compound	symmetry	case	method	remark	result
SrCd2As2	P-3m1	(10-11) surface	RPBE	relaxed again to a volume 8% larger than its try's	oxygen adsorption energy calculated with the RPBE functional 0.59 eV; CO adsorption energy (RPBE) -0.18 eV; E$_{ads}$(O) − E$_{ads}$(CO) (RPBE) 0.77 eV
B2 CuBe	-	(110) facet	RPBE	-	oxygen adsorption energy calculated with the RPBE functional -1.035 eV
cubic Co$_2$MnGe	Fm$\bar{3}$m	(110) facet, slab: large	RPBE	-	oxygen adsorption energy calculated with the RPBE functional -0.387 eV
orthorhombic TbY$_2$Pd	Pnma	(010) facet	RPBE	-	oxygen adsorption energy calculated with the RPBE functional -3.431 eV
hexagonal Fe$_3$GaSi$_2$	P6/mmm	(10$\bar{1}$0) facet	RPBE	-	oxygen adsorption energy calculated with the RPBE functional -0.214 eV
cubic Cr$_3$Al	Pm$\bar{3}$n	(100) facet	RPBE	relaxed again to a volume 15% smaller than its try's	oxygen adsorption energy calculated with the RPBE functional -1.71 eV; carbon adsorption energy calculated with the RPBE functional 1.39 eV; difference in energy of adsorption (C minus O) at the GGA-RPBE level 3.10 eV
trigonal Ta$_2$Nb	P$\bar{3}$m1	-	RPBE	-	oxygen adsorption energy calculated with the RPBE functional -2.338 eV
monoclinic Hf$_2$NbC$_2$	C2/c	(10$\bar{1}$) facet	RPBE	-	oxygen adsorption energy calculated with the RPBE functional -2.893 eV
cubic W	Pm$\bar{3}$n	(100) facet	RPBE	-	oxygen adsorption energy calculated with the RPBE functional -1.68 eV; carbon adsorption energy calculated with the RPBE functional 0.99 eV; difference in energy of adsorption (C minus O) at the GGA-RPBE level 2.67 eV
HfTiN	Cmmm	(100) surface	RPBE	-	oxygen adsorption energy calculated with the RPBE functional -2.80 eV; CO adsorption energy (RPBE) -2.08 eV; E$_{ads}$(O) − E$_{ads}$(CO) (RPBE) -0.71 eV
tetragonal MnCoAl$_2$	P4/mmm	(102) facet	RPBE	-	oxygen adsorption energy calculated with the RPBE functional -1.117 eV
orthorhombic Nb$_2$RuIr$_3$	Cmmm	(131) facet, slab: large	RPBE	-	oxygen adsorption energy calculated with the RPBE functional -1.30 eV; OH adsorption energy (RPBE) -0.84 eV; E$_{ads}$(O) − E$_{ads}$(OH) (RPBE) -0.46 eV
tetragonal Ta$_4$CoNi	I422	(211) facet, slab: large	RPBE	-	oxygen adsorption energy calculated with the RPBE functional -2.41 eV
tetragonal Ti$_2$MoB$_2$	P4/mbm	(201) facet	RPBE	-	oxygen adsorption energy calculated with the RPBE functional -2.062 eV
cubic Mn$_3$Ni$_{20}$P$_6$	Fm$\bar{3}$m	(110) facet, slab: large	RPBE	-	oxygen adsorption energy calculated with the RPBE functional -0.59 eV
hexagonal MoNiP	P$\bar{6}$2m	(11$\bar{2}$1) facet	RPBE	-	oxygen adsorption energy calculated with the RPBE functional -1.03 eV; nitrogen adsorption energy calculated with the RPBE functional -1.10 eV; difference in energy of adsorption (N minus O) at the GGA-RPBE level -0.066 eV
Ta4Fe3	P6/mmm	(0001) surface	RPBE	-	oxygen adsorption energy calculated with the RPBE functional -1.96 eV; carbon adsorption energy calculated with the RPBE functional 0.60 eV; difference in energy of adsorption (C minus O) at the GGA-RPBE level 2.56 eV
monoclinic Cu$_2$O(SO$_4$)	C2/m	(10$\bar{1}$) facet	RPBE	relaxed again to a c axis 7% longer than its try's	oxygen adsorption energy calculated with the RPBE functional 3.10 eV
monoclinic Zn$_2$Ni$_9$O$_{13}$	C2/m	(001) facet	RPBE	-	oxygen adsorption energy calculated with the RPBE functional 2.74 eV
tetragonal LiPrP	P4/nmm	(001) facet	RPBE	-	oxygen adsorption energy calculated with the RPBE functional -2.36 eV
trigonal Ti$_3$VC$_2$Sb$_2$	P3m1	(0001) facet	RPBE	-	oxygen adsorption energy calculated with the RPBE functional -1.574 eV
cubic Nb$_3$Mo	Fm$\bar{3}$m	(110) facet, slab: large	RPBE	-	oxygen adsorption energy calculated with the RPBE functional -1.999 eV
rhombohedral Ca$_2$Al$_3$Si	R$\bar{3}$m	(0001) facet	RPBE	-	oxygen adsorption energy calculated with the RPBE functional -1.536 eV
kotulskite (PdTe)	P63/mmc	(10-10) surface	RPBE	-	oxygen adsorption energy calculated with the RPBE functional 1.806 eV; OOH adsorption energy (RPBE) 4.26 eV; E$_{ads}$(O) − E$_{ads}$(OOH) (RPBE) -2.46 eV